First-principles data

| Formula | Symmetry | Functional | Result |
|---|---|---|---|
| BaAg$_2$GaSe$_4$ (barium silver gallium selenide) | I222, no. 23 | r²SCAN+rVV10 | states at the Fermi level per eV per atom of its element (Ag 4d) 0.30; states at the Fermi level per eV per atom of its element (Ba 5d) 0.064; states at the Fermi level per eV per atom of its element (Ga 4s) 0.004; states at the Fermi level per eV per atom of its element (Ga 4p) 0.047; states at the Fermi level per eV per atom of its element (Se 4p) 0.55 |
| GeP$_2$ (germanium diphosphide) | Pa$\bar{3}$, no. 205 | r2SCAN | states at the Fermi level per eV per atom of its element (Ge 4s) 0.095; states at the Fermi level per eV per atom of its element (Ge 4p) 0.045; states at the Fermi level per eV per atom of its element (P 3p) 0.23 |
| Cr$_3$N$_2$ (chromium nitride) | R$\bar{3}$c, no. 167 | r2SCAN | states at the Fermi level per eV per atom of its element (Cr 3d) 0.50; states at the Fermi level per eV per atom of its element (N 2p) 0.096 |
| La2Ru2In | C2/c | r2SCAN | states at the Fermi level per eV per atom of its element (La 5d) 0.28; states at the Fermi level per eV per atom of its element (La 4f) 0.035; states at the Fermi level per eV per atom of its element (Ru 4d) 0.43; states at the Fermi level per eV per atom of its element (In 5s) 0.039; states at the Fermi level per eV per atom of its element (In 5p) 0.28 |
| Ca$_2$Rh$_3$IrSi$_4$ (calcium rhodium iridium silicide) | P$\bar{4}$m2, no. 115 | r2SCAN | states at the Fermi level per eV per atom of its element (Ca 3d) 0.34; states at the Fermi level per eV per atom of its element (Rh 4d) 0.42; states at the Fermi level per eV per atom of its element (Ir 5d) 0.24; states at the Fermi level per eV per atom of its element (Si 3p) 0.40 |
| Sc10Sb3Te3 | P-62m | r2SCAN | states at the Fermi level per eV per atom of its element (Sc 3d) 0.66; states at the Fermi level per eV per atom of its element (Sb 5s) 0.003; states at the Fermi level per eV per atom of its element (Sb 5p) 0.060; states at the Fermi level per eV per atom of its element (Te 5s) 0.004; states at the Fermi level per eV per atom of its element (Te 5p) 0.054 |
| Y$_3$Ni$_2$Si$_4$ (yttrium nickel silicide) | C2/m, no. 12 | r2SCAN | states at the Fermi level per eV per atom of its element (Y 4d) 0.65; states at the Fermi level per eV per atom of its element (Ni 3d) 0.59; states at the Fermi level per eV per atom of its element (Si 3p) 0.26 |
| MnFe$_3$ intermetallic | Fm$\bar{3}$m, no. 225 | r2SCAN | states at the Fermi level per eV per atom of its element (Mn 3d) 0.78; states at the Fermi level per eV per atom of its element (Fe 3d) 0.74 |
| PSbSc$_4$Te$_2$ | P2/m, no. 10 | r2SCAN | states at the Fermi level per eV per atom of its element (Sc 3d) 0.87; states at the Fermi level per eV per atom of its element (Sb 5s) 0.005; states at the Fermi level per eV per atom of its element (Sb 5p) 0.072; states at the Fermi level per eV per atom of its element (P 3p) 0.045; states at the Fermi level per eV per atom of its element (Te 5s) 0.004; states at the Fermi level per eV per atom of its element (Te 5p) 0.083 |
| Nb$_3$P (niobium phosphide) | I$\bar{4}$, no. 82 | r2SCAN | states at the Fermi level per eV per atom of its element (Nb 4d) 0.76; states at the Fermi level per eV per atom of its element (P 3p) 0.081 |
| Fe$_5$Si$_3$ (iron silicide) | Im$\bar{3}$m, no. 229 | r2SCAN | states at the Fermi level per eV per atom of its element (Fe 3d) 0.67; states at the Fermi level per eV per atom of its element (Si 3p) 0.028 |
| TaNiCu$_2$ intermetallic | Pmmn, no. 59 | r2SCAN | states at the Fermi level per eV per atom of its element (Ta 5d) 0.99; states at the Fermi level per eV per atom of its element (Ni 3d) 0.37; states at the Fermi level per eV per atom of its element (Cu 3d) 0.12 |
| Ni$_3$Sn intermetallic | P6$_3$/mmc, no. 194 | r2SCAN | states at the Fermi level per eV per atom of its element (Ni 3d) 0.54; states at the Fermi level per eV per atom of its element (Sn 5s) 0.043; states at the Fermi level per eV per atom of its element (Sn 5p) 0.22 |
| AgIn$_5$Ga$_4$ intermetallic | P4/mmm, no. 123 | r2SCAN | states at the Fermi level per eV per atom of its element (Ag 4d) 0.050; states at the Fermi level per eV per atom of its element (In 5s) 0.14; states at the Fermi level per eV per atom of its element (In 5p) 0.30; states at the Fermi level per eV per atom of its element (Ga 4s) 0.14; states at the Fermi level per eV per atom of its element (Ga 4p) 0.30 |
| Y2Pd3AgGe4 | P-4m2 | r2SCAN | states at the Fermi level per eV per atom of its element (Y 4d) 0.53; states at the Fermi level per eV per atom of its element (Pd 4d) 0.23; states at the Fermi level per eV per atom of its element (Ag 4d) 0.092; states at the Fermi level per eV per atom of its element (Ge 4s) 0.060; states at the Fermi level per eV per atom of its element (Ge 4p) 0.37 |
| La$_4$IrSn intermetallic | P2$_1$/m, no. 11 | r2SCAN | states at the Fermi level per eV per atom of its element (La 5d) 0.73; states at the Fermi level per eV per atom of its element (La 4f) 0.076; states at the Fermi level per eV per atom of its element (Ir 5d) 0.20; states at the Fermi level per eV per atom of its element (Sn 5s) 0.024; states at the Fermi level per eV per atom of its element (Sn 5p) 0.29 |